Simulation summary

compound & system & functional & remark & result \\
\hline
β-Si3N4(0001) with 6.0 NH2 and 6.0 NH per nm² & those unreacted N-H bonds that were held in place (17 per cell) around the step N-H* + N-HfCl3* → (N)2HfCl2* + HCl (earlier: HfCl4 binds at N-H and loses Cl as HCl), 1.5 nm² cell & finite-field PBEsol & not checked against measurements; another conformer than in r2SCAN+rVV10; the product may have lower forms; each bond is taken as a local mode & total infrared stretching intensity after the reaction step, polarised perpendicular to the surface 133 km/mol \\
hydroxylated m-HfO$_{2}$($\bar{1}$11) with 2.3 terminal and 2.3 bridging OH groups per nm² & those unreacted O-H bonds that were held in place (3 per cell) around the step O-H* + HfCl4 → O-HfCl3* + HCl, 1.3 nm² cell & finite-field PBEsol & not checked against measurements; the product may have lower forms; each bond is taken as a local mode & total infrared stretching intensity after the reaction step, polarised perpendicular to the surface 54 km/mol \\
Si0.5Ge0.5(100)-(2×1), with one H on each dimer atom & those unreacted Ge-H bonds that were held in place (4 per cell) around the step Si-H* + SiMe3(NMe2) → Si-SiMe3* + HNMe2, 1.2 nm² cell & finite-field PBEsol & not checked against measurements; one random arrangement of the alloy; each bond is taken as a local mode & pre-reaction IR intensity summed over their stretching modes, with the field perpendicular to the surface 101 km/mol \\
hydroxylated (101) face of α-cristobalite SiO$_{2}$ with 4.9 OH nm⁻² present as single silanols & those unreacted O-H bonds that were held in place (5 per cell) around the step O-H* + HfCp(NMe2)3 → O-Hf(NMe2)3* + CpH, 1.6 nm² cell & finite-field PBEsol & not checked against measurements; the product may have lower forms; each bond is taken as a local mode & total infrared stretching intensity after the reaction step, polarised perpendicular to the surface 40 km/mol \\